DFT results

Compound & Space group & System & Theory & Remark & Result \\
\hline
Ru (elemental ruthenium) & No. 194 & freestanding 0.7 nm (10-10) film, 6-layer slab, Ru-terminated on both sides with an as-cut outer interlayer spacing of 0.78 Å, ordered F adlayer on the top surface at 8.7 atoms/nm², transport along [1-210] at 300 K & r2SCAN & not checked against measurements; magnetic here, unlike the bulk, perhaps spuriously; functionals differ widely on its moments & ballistic conductance per width (Fermi level shifted by -0.2 eV) 11.9 G₀/nm; ballistic conductance per width (Fermi level shifted by -0.1 eV) 12.4 G₀/nm; ballistic conductance per width (Fermi level shifted by +0.1 eV) 12.5 G₀/nm; ballistic conductance per width (Fermi level shifted by +0.2 eV) 11.8 G₀/nm \\
5-cation-layer free-standing R3 HfO2(111) slab & - & indexed with a = 5.1 Å, b = 5.1 Å, c = 5.1 Å, no adsorbates, positive and negative faces defined by the polarization of the unrelaxed slab & LDA on r2SCAN+rVV10 geometries & not checked against measurements & energy of the crystal that it was cut from relative to the bulk monoclinic (P21/c) phase 182.9 meV per cation \\
the aqueous cleavage of the Ge-Ge bond of GeH(SiH3)2-GeH3 (a cluster model of SiGe) by OH⁻ & - & 3 further explicit waters, etchant at 1 mol/L, direct path with no adduct & ωB97M-V/C-PCM//B3LYP-D4 & this method missed its lab check; ωB97M-V's barriers for Ge and SiGe are far above those from measured etch rates & Gibbs energy barrier at 25 °C (largest rise from the reactants or any minimum reached first) 105.9 kJ/mol; log10 of the Eyring rate per bond in s⁻¹ (25 °C, 1 mol/L of etchant) -5.8 \\
clean NiSi(010) (Pnma setting, b the shortest axis) & - & surface Ni atom (bonded to 4 Si, and to Mo of the adsorbate; 0.1 Å above the adsorbate-free surface's top heavy atom) beside reacted Mo(CO)6 (split into C5MoO5 (on Ni and Si) and CO (on Ni)), surface concentration Γ = 0.89 nm⁻² & RPBE ΔSCF on r2SCAN+rVV10 geometries & its lab check passed, but had no case like this; the thin slab distorts; the surface is metastable, as it has a lower form; its calibration, in a metal, may not carry over; other products may be lower & core-level Ni 2p3/2 binding energy (from the Fermi level, calibrated to one measured line) 852.90 eV \\